According to r2SCAN+rVV10, adsorbed W cluster of size n = 6 on Pt(111) (remark: this method missed its lab check; reactions weren't searched for, so a lower one may exist) has an energy of the configuration with broken surface bonds relative to the lowest-energy intact one of -3.44 eV. At the r2SCAN on r2SCAN+rVV10 geometries level, a C atom (in C6H16HfN2; bonded to 3 H and C; one of 2 alike) of the adsorbed product of the step O-H* + O-Hf(NEtMe)3* → (O)2Hf(NEtMe)2* + HNEtMe (earlier: Hf(NEtMe)4 binds at O-H and loses NEtMe as HNEtMe) on hexagonal La<sub>2</sub>O<sub>3</sub>(0001) hydroxylated to 10.0 OH groups/nm² (coverage = 0.83/nm2) (remark: one of several forms of this termination; the surface is metastable, as it has a lower form; the product may have lower forms; a little less sure, as it converged slowly) shows a Bader charge on C in the core-hole state, including the charge of the hole of -1.08 e and a Bader electrons gained by the adsorbate upon core-hole creation (overestimates the charge transfer) of 0.11. At the ωB97M-V//r2SCAN+rVV10 level, the reaction SiH4(g) + H* → SiH3* + H2(g) (exchange with a surface group; the molecule's Si atom gives one of its own H atoms to the leaving group, and takes the surface's) at a surface Si atom at a step's edge on 4H-SiC(000-1) with bilayer steps and an adsorbed H layer (cell cross-section 2.62 nm² parallel to the surface) (remark: not checked against measurements) shows an adsorption energy before reaction (negative if bound) of -0.26 eV, an E<sub>rxn</sub> (separated products vs. separated reactants) of 0.26 eV, an energy change from separated reactants to products still adsorbed on the surface of 0.23 eV and an energy of desorption of the gaseous product of 0.03 eV. At the HSE06 hybrid DFT level, the Pd<sub>Si</sub> defect in alpha-quartz silicon dioxide (P3<sub>2</sub>21) (ground-state structure at each charge state q) (remark: the supercell may bias an open shell's anisotropy; not checked against measurements) shows a lowest eigenvalue of the elastic dipole tensor in charge state -1, with the Fermi level at the VBM (positive for lattice expansion) of -0.1 eV, an intermediate principal value of the elastic dipole tensor (positive = expansive) for charge state -1, Fermi level at the VBM of 1.7 eV and a most positive principal value of the elastic dipole tensor for charge state -1, Fermi level pinned at the VBM (positive for an expansive defect) of 11.8 eV. According to r2SCAN ΔSCF on HSE06 geometries, a Si atom (bonded to 4 O at 1.58 to 1.81 Å; 2.2 Å from the defect's centre; 4.0 Å into the amorphous SiO2 from the interface) at an O vacancy (charge +2; 3.5 Å into the amorphous SiO2 from the interface) in a stack of monoclinic HfO2(001) on amorphous SiO2 (remark: atoms' shifts narrowly missed their lab check; one small model of the interface; includes a wider rearrangement of the stack; atoms move off their sites; the frozen core made Si's shifts 12% too large in test molecules; not converged with the cell's size) has a Si 2p core-level shift (CLS) referenced to the same atom in the defect-free cell of 2.01 eV. According to PW6B95-D3(BJ)//ωB97X-D3(BJ), the gas-phase ligand exchange Rh(acac)3 + BH3 → RhH(acac)2 + BH2OC(CH3)(CHC(CH3)(O)) (acac: acetylacetonate) (remark: not checked against measurements) has a relative enthalpy ΔH of the singlet TS in step 1 of 2 at 298 K (separated reactants as zero) of -5.7 kJ mol⁻¹. At the B2GP-PLYP-D3(BJ)//ωB97X-D3(BJ) level, the gas-phase dissociative ionization e⁻ + SnHCl2 → SnHCl⁺ (rearranged) + Cl + 2 e⁻ (remark: not checked against measurements) shows a minimum energy thermochemically required for the reaction at 0 K of 10.85 eV. At the r2SCAN+rVV10//rev-vdW-DF2 level, loss of a C atom from CH<sub>2</sub>CH(C)O* to the Mo(321) surface, leaving CH<sub>2</sub>CHO* + C* (remark: not checked against measurements) shows a reaction energy with each species adsorbed separately of -0.13 eV. At the B2GP-PLYP-D3(BJ)//ωB97X-D3(BJ) level, the gas-phase ion-pair formation e⁻ + InCl(OH2) → In(OH2)⁺ + Cl⁻ + e⁻ (remark: not checked against measurements) shows a minimum energy thermochemically required for the reaction at 0 K of 6.10 eV. According to TASK, Si on C's site near the interface of SiO2 on 4H-SiC(11-20) (0.3 Å into the 4H-SiC from interface 2, at a site bonded to 1 O + 3 Si) (remark: one site in one model; one charge is only metastable; includes a wider rearrangement of the stack; its depth differs with its charge; the same calculation in HSE06 missed its lab check) has an ε(0/-1) − E<sub>VBM</sub>, 4H-SiC of 3.91 eV. At the scalar-relativistic Hartree-Fock level, an isolated pair of neutral He and F atoms (lowest electronic state found, head-on collision, by centre-of-mass energy) (remark: not checked against measurements) shows a distance of closest approach at 1 eV of 1.472 Å, a distance of closest approach at 3 eV of 1.198 Å, a distance of closest approach at 10 eV of 0.878 Å, a distance of closest approach at 30 eV of 0.566 Å, a distance of closest approach at 100 eV of 0.3816 Å and a distance of closest approach at 300 eV of 0.2486 Å. According to ωB97M-V/C-PCM//B3LYP-D4, aqueous hydrolysis of the silicon–nitrogen bond by H2O in silicon nitride modeled as the Si(OH)<sub>2</sub>F-NHSiH<sub>3</sub> cluster (model with 3 extra explicit waters, reacting associatively in pure water) (remark: this method missed its lab check; the change with temperature is unreliable; ωB97M-V's Si-N barriers are far below those from measured etch rates) has a lg(k/s⁻¹) per bond from Eyring theory in pure H2O at 80 °C of 1.6 and a lg(k/s⁻¹) per bond from Eyring theory in pure H2O at 160 °C of 1.8.